LDA on rescaled PBEsol geometries gives the step along [011] on the Al-terminated (100) surface of AlRu (space group Pm-3m, no. 221) (unreconstructed, one layer high, from the vicinal (2 -1 1) surface with terraces 4.2 Å wide, third lowest-energy edge termination in PBEsol at midway chemical potentials, whose least coordinated atom is Ru with 8 neighbours, with 1 fewer Al atom per period than the crystal and its terraces would have) (remark: such dipoles came out smaller than the few measured ones) a dipole moment per step-edge period μ_step (positive for a work function decrease) of -0.841 D.
LDA on rescaled PBEsol geometries gives the open [11-2] step on the (111) surface of Ir (space group Fm-3m, no. 225) (vicinal model: unreconstructed (243), single-height steps, terrace width = 8.1 Å) (remark: such dipoles came out smaller than the few measured ones) a dipole moment per step-edge period μ_step (positive for a work function decrease) of 0.349 D.